r2SCAN+U gives LiYVWO6 (space group P21) a bulk modulus of 142 GPa.
r²SCAN predicts that calcium silicon nitride (space group I-42d, No. 122) has a bulk modulus of 150 GPa.
r2SCAN+rVV10 gives K2NiP2 (space group Cmcm) a bulk modulus of 30 GPa.
r²SCAN gives Be3ZnSe4 (space group P63mc, No. 186) a bulk modulus of 75 GPa.